Relaxed structures from a DFT study of TaF5 adsorbed on Si(100)-(2×1), with one Cl on each dimer atom

They can include metastable forms and reference structures, such as a clean host or a free molecule. Learned potentials proposed many of the starting structures, and made any amorphous part.

A slab (Cl8F5H16Si56Ta), relaxed in r2SCAN+rVV10 with the first 32 atoms held:
86
Lattice="10.8715 0 0 0 10.8715 0 0 0 32" pbc="T T F"
H 0.805 0.805 5.004
H 6.24 0.804 5
H 1.913 1.913 5.004
H 7.35 1.914 5
H 3.523 3.523 5.004
H 8.958 3.522 5
H 4.63 4.63 5.004
H 10.068 4.632 5
H 0.804 6.24 5
H 6.241 6.241 5.004
H 7.348 7.348 5.004
H 1.914 7.35 5
H 3.522 8.958 5
H 8.959 8.959 5.004
H 4.632 10.068 5
H 10.066 10.066 5.004
Si 0 0 5.927
Si 5.436 0 5.927
Si 2.718 2.718 5.927
Si 8.154 2.718 5.927
Si 0 5.436 5.927
Si 5.436 5.436 5.927
Si 2.718 8.154 5.927
Si 8.154 8.154 5.927
Si 4.077 1.359 7.286
Si 9.513 1.359 7.286
Si 1.359 4.077 7.286
Si 6.795 4.077 7.286
Si 4.077 6.795 7.286
Si 9.513 6.795 7.286
Si 1.359 9.513 7.286
Si 6.795 9.513 7.286
Si 8.133 0.021 8.645
Si 5.461 2.694 8.64
Si 10.847 2.74 8.643
Si 8.178 5.414 8.643
Si 2.695 5.459 8.641
Si 0.02 8.134 8.645
Si 5.415 8.177 8.643
Si 2.74 10.847 8.642
Si 1.352 1.351 9.916
Si 4.079 4.077 9.912
Si 6.802 6.801 9.92
Si 9.513 9.514 9.93
Si 6.796 1.36 10.08
Si 9.512 4.077 10.082
Si 1.359 6.796 10.077
Si 4.077 9.513 10.081
Si 2.718 2.71 11.221
Si 5.442 5.435 11.229
Si -0.001 0.001 11.255
Si 8.155 8.155 11.254
Si 5.436 0.003 11.478
Si 8.15 2.721 11.481
Si 0.001 5.439 11.476
Si 2.716 8.152 11.478
Si 9.578 1.3 12.736
Si 3.999 1.432 12.713
Si 1.431 3.995 12.701
Si 6.722 4.155 12.722
Si 4.16 6.727 12.711
Si 9.447 6.859 12.737
Si 6.857 9.45 12.733
Si 1.297 9.578 12.737
Si 2.218 0.506 13.948
Si 0.509 2.218 13.947
Si 3.228 4.923 13.903
Si 10.364 8.663 13.945
Si 8.658 10.37 13.943
Si 4.965 3.184 13.958
Si 7.649 5.94 13.954
Si 5.938 7.653 13.951
Cl 5.684 2.434 15.724
Cl 2.354 5.736 15.657
Cl 2.721 0.016 15.877
Cl 0.031 2.748 15.873
Cl 8.162 5.431 15.876
Cl 5.4 8.168 15.864
Cl 10.806 8.227 15.907
Cl 8.215 10.816 15.9
F 4.978 5.117 17.021
F 3.144 3.28 17.281
Ta 3.446 4.945 18.097
F 3.473 6.807 18.3
F 1.617 5.005 18.482
F 4.167 4.41 19.695

A slab (Cl8F5H16Si56Ta), relaxed in r2SCAN+rVV10 with the first 32 atoms held:
86
Lattice="10.8715 0 0 0 10.8715 0 0 0 32" pbc="T T F"
H 0.805 0.805 5.004
H 6.24 0.804 5
H 1.913 1.913 5.004
H 7.35 1.914 5
H 3.523 3.523 5.004
H 8.958 3.522 5
H 4.63 4.63 5.004
H 10.068 4.632 5
H 0.804 6.24 5
H 6.241 6.241 5.004
H 7.348 7.348 5.004
H 1.914 7.35 5
H 3.522 8.958 5
H 8.959 8.959 5.004
H 4.632 10.068 5
H 10.066 10.066 5.004
Si 0 0 5.927
Si 5.436 0 5.927
Si 2.718 2.718 5.927
Si 8.154 2.718 5.927
Si 0 5.436 5.927
Si 5.436 5.436 5.927
Si 2.718 8.154 5.927
Si 8.154 8.154 5.927
Si 4.077 1.359 7.286
Si 9.513 1.359 7.286
Si 1.359 4.077 7.286
Si 6.795 4.077 7.286
Si 4.077 6.795 7.286
Si 9.513 6.795 7.286
Si 1.359 9.513 7.286
Si 6.795 9.513 7.286
Si 8.132 0.022 8.643
Si 5.457 2.697 8.643
Si 10.85 2.74 8.643
Si 8.176 5.414 8.642
Si 2.698 5.457 8.643
Si 0.023 8.131 8.643
Si 5.414 8.175 8.642
Si 2.74 10.85 8.642
Si 1.361 1.361 9.921
Si 4.078 4.077 9.926
Si 6.793 6.793 9.921
Si 9.513 9.512 9.92
Si 6.795 1.36 10.077
Si 9.513 4.077 10.077
Si 1.361 6.794 10.077
Si 4.077 9.512 10.077
Si 0.002 0 11.24
Si 2.719 2.717 11.248
Si 5.437 5.436 11.248
Si 8.154 8.152 11.239
Si 5.435 0.001 11.473
Si 8.154 2.719 11.474
Si 0.003 5.433 11.474
Si 2.721 8.151 11.474
Si 9.583 1.296 12.72
Si 4.012 1.423 12.729
Si 1.426 4.01 12.73
Si 6.731 4.142 12.729
Si 4.144 6.729 12.731
Si 9.445 6.856 12.718
Si 6.858 9.443 12.719
Si 1.298 9.581 12.72
Si 2.216 0.501 13.943
Si 0.504 2.212 13.944
Si 4.935 3.219 13.943
Si 3.223 4.931 13.944
Si 7.653 5.939 13.943
Si 5.943 7.65 13.944
Si 10.369 8.656 13.919
Si 8.66 10.366 13.92
Cl 8.151 0.001 15.856
Cl -0.001 2.697 15.878
Cl 5.436 2.718 15.874
Cl 2.728 5.426 15.878
Cl 8.156 5.457 15.877
Cl 0.004 8.144 15.854
Cl 5.464 8.152 15.88
Cl 2.705 10.867 15.875
F 10.694 10.691 18.034
F 8.371 8.389 18.101
Ta 9.543 9.554 18.922
F 8.223 0.019 18.954
F 10.868 8.221 18.957
F 9.57 9.581 20.761

A slab (Cl8F5H16Si56Ta), relaxed in r2SCAN+rVV10 with the first 32 atoms held:
86
Lattice="10.8715 0 0 0 10.8715 0 0 0 32" pbc="T T F"
H 0.805 0.805 5.004
H 6.24 0.804 5
H 1.913 1.913 5.004
H 7.35 1.914 5
H 3.523 3.523 5.004
H 8.958 3.522 5
H 4.63 4.63 5.004
H 10.068 4.632 5
H 0.804 6.24 5
H 6.241 6.241 5.004
H 7.348 7.348 5.004
H 1.914 7.35 5
H 3.522 8.958 5
H 8.959 8.959 5.004
H 4.632 10.068 5
H 10.066 10.066 5.004
Si 0 0 5.927
Si 5.436 0 5.927
Si 2.718 2.718 5.927
Si 8.154 2.718 5.927
Si 0 5.436 5.927
Si 5.436 5.436 5.927
Si 2.718 8.154 5.927
Si 8.154 8.154 5.927
Si 4.077 1.359 7.286
Si 9.513 1.359 7.286
Si 1.359 4.077 7.286
Si 6.795 4.077 7.286
Si 4.077 6.795 7.286
Si 9.513 6.795 7.286
Si 1.359 9.513 7.286
Si 6.795 9.513 7.286
Si 8.134 0.02 8.645
Si 5.459 2.695 8.641
Si 10.847 2.74 8.643
Si 8.178 5.414 8.643
Si 2.694 5.46 8.64
Si 0.021 8.133 8.646
Si 5.414 8.179 8.642
Si 2.74 10.848 8.643
Si 1.351 1.352 9.917
Si 4.076 4.078 9.912
Si 6.804 6.804 9.916
Si 9.514 9.512 9.931
Si 6.797 1.359 10.078
Si 9.514 4.078 10.082
Si 1.359 6.796 10.08
Si 4.077 9.514 10.082
Si 2.711 2.718 11.223
Si 5.438 5.445 11.221
Si 0 -0.001 11.255
Si 8.156 8.154 11.256
Si 5.439 0.003 11.478
Si 8.153 2.716 11.478
Si 0.004 5.435 11.481
Si 2.72 8.152 11.48
Si 9.581 1.298 12.737
Si 3.995 1.432 12.707
Si 1.435 3.999 12.717
Si 6.726 4.163 12.704
Si 4.159 6.723 12.714
Si 9.45 6.856 12.737
Si 6.858 9.449 12.737
Si 1.3 9.579 12.737
Si 4.926 3.233 13.901
Si 10.369 8.66 13.945
Si 8.663 10.366 13.943
Si 2.219 0.507 13.951
Si 0.507 2.218 13.953
Si 3.185 4.974 13.957
Si 7.65 5.939 13.95
Si 5.939 7.65 13.952
Cl 5.798 2.38 15.643
Cl 2.421 5.75 15.692
Cl 2.757 0.002 15.867
Cl 10.868 2.727 15.876
Cl 8.144 5.404 15.871
Cl 5.433 8.153 15.877
Cl 10.803 8.227 15.907
Cl 8.227 10.801 15.907
F 3.196 3.092 16.966
F 5.04 4.935 17.041
Ta 4.742 3.35 18.01
F 4.724 1.512 18.357
F 6.567 3.341 18.416
F 4.018 4.02 19.555

A slab (Cl8F5H16Si56Ta), relaxed in r2SCAN+rVV10 with the first 32 atoms held:
86
Lattice="10.8715 0 0 0 10.8715 0 0 0 32" pbc="T T F"
H 0.805 0.805 5.004
H 6.24 0.804 5
H 1.913 1.913 5.004
H 7.35 1.914 5
H 3.523 3.523 5.004
H 8.958 3.522 5
H 4.63 4.63 5.004
H 10.068 4.632 5
H 0.804 6.24 5
H 6.241 6.241 5.004
H 7.348 7.348 5.004
H 1.914 7.35 5
H 3.522 8.958 5
H 8.959 8.959 5.004
H 4.632 10.068 5
H 10.066 10.066 5.004
Si 0 0 5.927
Si 5.436 0 5.927
Si 2.718 2.718 5.927
Si 8.154 2.718 5.927
Si 0 5.436 5.927
Si 5.436 5.436 5.927
Si 2.718 8.154 5.927
Si 8.154 8.154 5.927
Si 4.077 1.359 7.286
Si 9.513 1.359 7.286
Si 1.359 4.077 7.286
Si 6.795 4.077 7.286
Si 4.077 6.795 7.286
Si 9.513 6.795 7.286
Si 1.359 9.513 7.286
Si 6.795 9.513 7.286
Si 8.132 0.022 8.643
Si 5.458 2.696 8.644
Si 10.85 2.74 8.643
Si 8.176 5.414 8.644
Si 2.697 5.458 8.642
Si 0.022 8.132 8.644
Si 5.414 8.175 8.642
Si 2.74 10.85 8.644
Si 1.359 1.36 9.924
Si 4.078 4.078 9.923
Si 6.794 6.795 9.923
Si 9.512 9.513 9.924
Si 6.796 1.359 10.079
Si 9.513 4.076 10.079
Si 1.359 6.793 10.077
Si 4.079 9.513 10.077
Si 10.87 0.002 11.245
Si 2.718 2.721 11.245
Si 5.436 5.436 11.247
Si 8.151 8.154 11.245
Si 5.439 -0.001 11.475
Si 8.155 2.718 11.478
Si 0.001 5.434 11.475
Si 2.722 8.15 11.472
Si 9.579 1.293 12.732
Si 4.015 1.428 12.721
Si 1.426 4.011 12.731
Si 6.729 4.143 12.729
Si 4.144 6.728 12.729
Si 9.444 6.857 12.721
Si 6.861 9.446 12.731
Si 1.296 9.575 12.719
Si 2.217 0.503 13.924
Si 0.506 2.213 13.946
Si 4.933 3.221 13.944
Si 3.222 4.934 13.947
Si 7.651 5.939 13.944
Si 5.939 7.65 13.947
Si 10.369 8.655 13.925
Si 8.659 10.366 13.946
Cl 2.763 0.004 15.852
Cl 0.025 2.697 15.886
Cl 5.431 2.72 15.876
Cl 2.73 5.436 15.88
Cl 8.153 5.441 15.876
Cl 5.436 8.142 15.88
Cl 10.869 8.11 15.853
Cl 8.174 10.847 15.886
F 0.067 10.811 17.994
F 2.358 8.517 18.16
F 2.525 0.135 18.989
F 10.738 8.354 18.988
Ta 1.179 9.697 18.952
F 1.091 9.784 20.789

A slab (Cl8F5H16Si56Ta), relaxed in r2SCAN+rVV10 with the first 32 atoms held:
86
Lattice="10.8715 0 0 0 10.8715 0 0 0 32" pbc="T T F"
H 0.805 0.805 5.004
H 6.24 0.804 5
H 1.913 1.913 5.004
H 7.35 1.914 5
H 3.523 3.523 5.004
H 8.958 3.522 5
H 4.63 4.63 5.004
H 10.068 4.632 5
H 0.804 6.24 5
H 6.241 6.241 5.004
H 7.348 7.348 5.004
H 1.914 7.35 5
H 3.522 8.958 5
H 8.959 8.959 5.004
H 4.632 10.068 5
H 10.066 10.066 5.004
Si 0 0 5.927
Si 5.436 0 5.927
Si 2.718 2.718 5.927
Si 8.154 2.718 5.927
Si 0 5.436 5.927
Si 5.436 5.436 5.927
Si 2.718 8.154 5.927
Si 8.154 8.154 5.927
Si 4.077 1.359 7.286
Si 9.513 1.359 7.286
Si 1.359 4.077 7.286
Si 6.795 4.077 7.286
Si 4.077 6.795 7.286
Si 9.513 6.795 7.286
Si 1.359 9.513 7.286
Si 6.795 9.513 7.286
Si 8.132 0.022 8.643
Si 5.46 2.695 8.644
Si 10.85 2.739 8.642
Si 8.177 5.411 8.64
Si 2.696 5.46 8.641
Si 0.022 8.136 8.646
Si 5.413 8.176 8.643
Si 2.738 10.849 8.643
Si 1.355 1.356 9.922
Si 4.079 4.08 9.916
Si 6.796 6.791 9.915
Si 9.51 9.517 9.928
Si 6.795 1.354 10.081
Si 9.514 4.074 10.077
Si 1.363 6.8 10.079
Si 4.075 9.513 10.078
Si 2.724 2.713 11.231
Si 5.437 5.437 11.238
Si 8.153 8.146 11.238
Si 10.868 0.005 11.257
Si 8.156 2.714 11.476
Si 0.001 5.439 11.466
Si 2.718 8.16 11.483
Si 5.433 10.866 11.477
Si 4.008 1.429 12.721
Si 1.44 4.019 12.704
Si 6.727 4.138 12.714
Si 4.151 6.731 12.724
Si 9.453 6.862 12.719
Si 6.857 9.431 12.718
Si 1.286 9.585 12.737
Si 9.567 1.288 12.752
Si 0.524 2.222 13.907
Si 4.937 3.219 13.941
Si 3.232 4.934 13.931
Si 7.668 5.918 13.926
Si 5.957 7.627 13.947
Si 8.637 10.348 13.948
Si 2.248 0.48 13.968
Si 10.366 8.653 13.955
F 0.016 2.842 15.37
Cl 2.707 5.442 15.848
Cl 8.205 5.372 15.833
Cl 2.954 10.676 15.771
Cl 8.015 10.804 15.847
Cl 5.434 2.734 15.872
Cl 5.493 8.059 15.902
Cl 10.856 8.13 15.879
F 0.108 0.64 16.73
F 1.93 2.46 17.075
F 9.161 2.393 17.34
Ta 0.136 2.314 17.603
Cl 0.113 4.587 18.056
F 0.279 1.671 19.308

A slab (Cl8F5H16Si56Ta), relaxed in r2SCAN+rVV10 with the first 32 atoms held:
86
Lattice="10.8715 0 0 0 10.8715 0 0 0 32" pbc="T T F"
H 0.805 0.805 5.004
H 6.24 0.804 5
H 1.913 1.913 5.004
H 7.35 1.914 5
H 3.523 3.523 5.004
H 8.958 3.522 5
H 4.63 4.63 5.004
H 10.068 4.632 5
H 0.804 6.24 5
H 6.241 6.241 5.004
H 7.348 7.348 5.004
H 1.914 7.35 5
H 3.522 8.958 5
H 8.959 8.959 5.004
H 4.632 10.068 5
H 10.066 10.066 5.004
Si 0 0 5.927
Si 5.436 0 5.927
Si 2.718 2.718 5.927
Si 8.154 2.718 5.927
Si 0 5.436 5.927
Si 5.436 5.436 5.927
Si 2.718 8.154 5.927
Si 8.154 8.154 5.927
Si 4.077 1.359 7.286
Si 9.513 1.359 7.286
Si 1.359 4.077 7.286
Si 6.795 4.077 7.286
Si 4.077 6.795 7.286
Si 9.513 6.795 7.286
Si 1.359 9.513 7.286
Si 6.795 9.513 7.286
Si 8.132 0.022 8.643
Si 5.456 2.695 8.643
Si 10.85 2.74 8.643
Si 8.178 5.413 8.644
Si 2.696 5.457 8.642
Si 0.023 8.129 8.64
Si 5.413 8.178 8.641
Si 2.739 10.854 8.646
Si 1.357 1.363 9.928
Si 4.073 4.074 9.922
Si 6.796 6.798 9.917
Si 9.514 9.509 9.916
Si 6.793 1.359 10.078
Si 9.514 4.073 10.08
Si 1.36 6.792 10.077
Si 4.08 9.517 10.078
Si 5.441 5.431 11.234
Si 8.155 8.154 11.239
Si -0.001 10.865 11.239
Si 2.715 2.723 11.257
Si 5.436 0.006 11.482
Si 8.152 2.713 11.476
Si 0.003 5.433 11.476
Si 2.718 8.156 11.468
Si 9.576 1.279 12.719
Si 4.005 1.43 12.735
Si 6.728 4.146 12.721
Si 4.157 6.737 12.709
Si 9.445 6.856 12.715
Si 6.869 9.45 12.723
Si 1.299 9.581 12.721
Si 1.415 4.007 12.751
Si 0.486 2.197 13.948
Si 3.243 4.937 13.91
Si 7.655 5.937 13.943
Si 5.952 7.653 13.932
Si 10.384 8.638 13.927
Si 8.673 10.348 13.947
Si 2.213 0.499 13.956
Si 4.966 3.197 13.966
F 2.75 5.533 15.384
Cl 5.652 2.536 15.781
Cl 10.745 2.663 15.848
Cl 0.042 8.095 15.837
Cl 8.149 5.453 15.875
Cl 5.433 8.163 15.85
Cl 8.205 10.786 15.899
Cl 2.704 10.852 15.881
F 2.816 3.365 16.827
F 4.639 5.19 17.135
F 0.998 5.152 17.339
Ta 2.838 5.066 17.642
Cl 2.824 7.35 18.042
F 2.945 4.473 19.368

A slab (Cl8F5H16Si56Ta), relaxed in r2SCAN+rVV10 with the first 32 atoms held:
86
Lattice="10.8715 0 0 0 10.8715 0 0 0 32" pbc="T T F"
H 0.805 0.805 5.004
H 6.24 0.804 5
H 1.913 1.913 5.004
H 7.35 1.914 5
H 3.523 3.523 5.004
H 8.958 3.522 5
H 4.63 4.63 5.004
H 10.068 4.632 5
H 0.804 6.24 5
H 6.241 6.241 5.004
H 7.348 7.348 5.004
H 1.914 7.35 5
H 3.522 8.958 5
H 8.959 8.959 5.004
H 4.632 10.068 5
H 10.066 10.066 5.004
Si 0 0 5.927
Si 5.436 0 5.927
Si 2.718 2.718 5.927
Si 8.154 2.718 5.927
Si 0 5.436 5.927
Si 5.436 5.436 5.927
Si 2.718 8.154 5.927
Si 8.154 8.154 5.927
Si 4.077 1.359 7.286
Si 9.513 1.359 7.286
Si 1.359 4.077 7.286
Si 6.795 4.077 7.286
Si 4.077 6.795 7.286
Si 9.513 6.795 7.286
Si 1.359 9.513 7.286
Si 6.795 9.513 7.286
Si 8.145 0.017 8.647
Si 5.46 2.695 8.638
Si 10.85 2.731 8.646
Si 8.175 5.413 8.642
Si 2.691 5.47 8.638
Si 0.023 8.136 8.644
Si 5.406 8.177 8.641
Si 2.737 10.849 8.646
Si 1.35 1.342 9.937
Si 4.077 4.087 9.899
Si 6.785 6.793 9.912
Si 9.528 9.512 9.942
Si 6.802 1.355 10.067
Si 9.513 4.072 10.074
Si 1.363 6.812 10.082
Si 4.068 9.511 10.084
Si 2.708 2.741 11.21
Si 5.428 5.434 11.235
Si 8.138 8.153 11.23
Si 0.023 10.846 11.305
Si 8.157 2.706 11.47
Si 10.869 5.447 11.454
Si 2.713 8.166 11.508
Si 5.445 10.866 11.459
Si 9.574 1.286 12.744
Si 4.027 1.457 12.662
Si 1.428 4.036 12.699
Si 6.726 4.134 12.703
Si 4.149 6.73 12.726
Si 9.434 6.86 12.694
Si 6.865 9.448 12.725
Si 1.309 9.558 12.849
Si 2.225 0.607 13.885
Si 0.477 2.278 13.929
Si 4.927 3.227 13.923
Si 3.221 4.94 13.935
Si 7.649 5.918 13.915
Si 5.957 7.639 13.928
Si 10.319 8.613 13.983
Si 8.647 10.366 13.97
F 2.859 0.453 15.43
Cl 5.373 2.662 15.85
Cl 10.831 2.896 15.815
Cl 8.039 5.339 15.849
Cl 8.087 0.007 15.879
Cl 2.736 5.427 15.871
Cl 10.535 7.794 15.861
Cl 5.525 8.111 15.877
F 2.466 8.904 16.107
F 0.522 10.646 16.096
Ta 1.996 10.315 17.26
F 1.807 1.219 17.793
Cl 4.129 10.316 18.134
F 1.093 9.424 18.577
